Computed values

## trigonal tellurium (space group P3_121), Fe in an interstitial position, optimal growth conditions for doping, Fe at -0.3 eV on a chemical-potential scale where the pure element is 0
r2SCAN+rVV10 with HSE06 band edges results
remark: an unsure finite-size correction; a lower state may be missing; not checked against measurements
formation energy with Fermi level at valence band top (charge +2): 0.99 eV
formation energy with Fermi level at valence band top (charge +1): 1.07 eV
formation energy with Fermi level at valence band top (charge 0): 1.66 eV
formation energy with Fermi level at valence band top (charge -1): 2.29 eV
formation energy with Fermi level at valence band top (charge -2): 3.56 eV
formation energy with Fermi level in mid gap: 1.38 eV

## the gas-phase dissociative ionization e⁻ + BMe(NMe2) → BMe + NMe2⁺ (rearranged) + 2 e⁻
r2SCAN-D4//ωB97X-D3(BJ) results
remark: not checked against measurements
thermochemical threshold energy at 0 K: 10.32 eV

## In_Si near the interface of an a-SiO2 layer on a-InGaZnO4 (model #2), 0.3 Å into the amorphous SiO2 from interface 1, at a site bonded to 4 O, Fermi level at the VBM of amorphous InGaZnO4, against tetragonal In and Si
HSE06 results
remark: one site in one model; includes a wider rearrangement of the stack; not converged with the cell's size; a hybrid's energy for a metal is a doubtful reference; not checked against measurements
formation energy (charge +1): 5.99 eV

## Ba,W co-doped antipolar orthorhombic Pbca Hf0.5Zr0.5O2 with 6.25% Ba and 6.25% W on the cation sites, zero stress, one Hf14Zr14Ba2W2O64 special quasirandom structure (SQS)
r2SCAN+rVV10 results
remark: not checked against measurements
shortest edge of the pseudocubic cell: 5.067 Å
middle edge of the pseudocubic cell: 5.118 Å
longest edge of the pseudocubic cell: 5.260 Å

## parallel bilayer of CdI2-type ZnCl2 on GaS in AbbA BcA stacking, stacking listed bottom to top, anions in uppercase, layers strained to a common in-plane lattice constant
rev-vdW-DF2 results
remark: not checked against measurements
interlayer spacing between the facing atomic planes: 3.128 Å
electrostatic potential step (vacuum above minus below): 71.4 mV
interlayer shear mode of rigid layers: 16.1 cm-1
interlayer breathing mode of rigid layers: 33.3 cm-1

## O-transfer step from adsorbed CCCH(O)O to the Ir(100) surface, CCCH(O)O* → CCCHO* + O*
harmonic transition-state theory on optB88-vdW//rev-vdW-DF2 results
remark: the same calculation in rev-vdW-DF2 missed its lab check on barriers
log10 of the forward rate constant in s⁻¹ (200 °C): 12.3
log10 of the forward rate constant in s⁻¹ (300 °C): 12.5
log10 of the forward rate constant in s⁻¹ (400 °C): 12.7
log10 of the backward rate constant in s⁻¹ (300 °C, per site at unit coverages): 4.7

## V_Si near the SiO2/4H-SiC(1-100) interface, 1.0 Å into the 4H-SiC from interface 1, at a site bonded to 3 C + 1 O, Fermi level at the VBM of 4H-SiC, against Si
HSE06 results
remark: one site in one model; includes a wider rearrangement of the stack; its rebonding leaves an atom further out short of a bond; not checked against measurements
formation energy (charge -4): 18.99 eV

## 4H-silicon carbide, P in an interstitial position, atoms exchanged with reservoirs of the pure elements
HSE06 results
remark: a lower state may be missing; the guest may have taken a host atom's site; an unsure finite-size correction; not checked against measurements
formation energy with Fermi level at valence band top (charge +5): 3.96 eV

## 3C-SiC (F-43m) containing 1.5×10²¹ cm⁻³ of substitutional Ti_C (3.12% of the C sublattice), neutral dopants in a periodic supercell, lattice constants fixed at the undoped r2SCAN values, 3m site symmetry, without SOC
HSE06 on r2SCAN geometries results
remark: not checked against measurements
number of free carriers per dopant in the host's bands: 0.00
theoretical band gap of the undoped host: 2.223 eV
theoretical gap between the doped cell's filled and empty bands (at the sampled k-points): 0.541 eV

## hexagonal germanium oxide, Pt_i diffusion, path: the lowest for long-range travel along one line, charge +2
HSE06 results
remark: a rival form or path lies close; not checked against measurements
lowest principal value of the saddle's elastic dipole less the ground state's orientation average (positive if it expands the crystal): -0.8 eV
middle principal value of the saddle's elastic dipole less the ground state's orientation average (positive if it expands the crystal): 4.0 eV
highest principal value of the saddle's elastic dipole less the ground state's orientation average (positive if it expands the crystal): 5.1 eV

## copper (Cu) (space group Fm-3m), solute Mg on the (100) surface, non-reconstructed (9 -1 1) slab, steps ∥ [011], 11.4 Å terraces, 7.6 Å of step per Mg atom, E = 0 for Mg occupying a first-layer Cu lattice site at the terrace center
RPBE on rescaled PBEsol geometries results
remark: not checked against measurements
site energy (in place of a step-edge Cu atom): 0.07 eV
site energy (in place of a top-layer Cu atom at the step's foot): 0.17 eV
site energy (attached to the step as an adatom, with the extra Cu atom at the bulk's energy): 0.18 eV
site energy (as an adatom on the terrace, with the extra Cu atom at the bulk's energy): 0.65 eV

## magnesia (MgO) (space group Fm-3m), Na atom occupying a Mg lattice site, total magnetic moment 1 μB for q = 0 and 0 μB for q = -1
HISS results
remark: this method missed its lab check
transition level above valence band (0/-1): 0.74 eV
transition level below conduction band (0/-1): 7.07 eV

## Al7BN8 (space group Cm), interstitial Zn, an ordered alloy, in the growth that favours it most, with chemical potentials relative to the elements of 0 eV for Zn
r2SCAN with HSE06 band edges results
remark: a lower state may be missing; the guest may have taken a host atom's site; not checked against measurements
formation energy with Fermi level at valence band top (charge 0): 4.39 eV

## interstitial H near the interface of GeO2 on Ge(110), 7.7 Å into the Ge from interface 1, bonded to 2 Ge at charge +1, bonded to 1 Ge at charge -1, Fermi level at the VBM of Ge, against H2 molecules
HISS results
remark: one site in one model; not checked against measurements
formation energy (charge +1): 1.14 eV
formation energy (charge 0): 1.99 eV

## amorphous Ga-Zn oxide (Ga:Zn = 1:2), Zn atom (bonded to 4 O; 3.85 Å from the defect) at an O vacancy with one H 3.9 Å away (charge -1; as H on metal; the missing O was bonded to 4 Zn; the metals nearest to the vacant site are Zn at 1.6 Å, Zn at 1.8 Å, Zn at 1.9 Å, Zn at 2.1 Å and Zn at 2.9 Å)
LAK on r2SCAN geometries results
remark: such values missed their lab check; a learned potential made the glass; it may ionize in a larger cell; metals trap two of the electrons, and in HSE06 such forms are almost never as stable as charge +1
quadrupole coupling C_Q of ⁶⁷Zn: 31.4 MHz

## gas-phase SiHCl3 activation by Ni(CO)3 through oxidative addition to yield NiH(SiCl3)(CO)3
ωB97X-D3(BJ) results
remark: the bond is only partly broken in the product
Hirshfeld charge on the Ni in the product: -0.08 e